Computed values

PBEsol (partly with r2SCAN force constants) + T-matrix and Boltzmann transport gives Ti at the In position ($\mathrm{Ti_{In}}$) in ZnInGaO$_{4}$ in #160 (ordered structure, +1 charge state, defect concentration 1×10²⁰ cm⁻³, electron-phonon scattering neglected) (remark: the same calculation in r2SCAN missed its lab check on dopants that give free carriers; the defect's scattering is probably a little low; the change in the bonds probably reaches beyond the atoms calculated; the real, disordered material conducts heat much less well) a lattice thermal conductivity perpendicular to the c axis at 300 K of 22.5 W/m-K and a c-axis lattice thermal conductivity κ$_{L}$ at 300 K of 17.2 W/m-K.
optB88-vdW//r2SCAN+rVV10 predicts that the reaction [C2F3O2]* + Ru(tmm)(CO)3 → [C2F3O2]Ru(tmm)(CO)2* + CO (Ru(tmm)(CO)3 = tricarbonyl(trimethylenemethane)ruthenium) at a full inhibitor layer of CF3COOH (bound by CF3COOH + OH* → C2O2F3* + H2O; 3.4 per nm²) on a-SiO$_{2}$ (4.1 OH/nm²) (cell footprint 1.45 nm²) (remark: not checked against measurements; an unconfirmed saddle; one patch of a glass that a learned potential made; the slab has a lower form) has a TS energy relative to separated reactants of 1.05 eV and a ΔE‡ (from the adsorbed state) of 1.83 eV.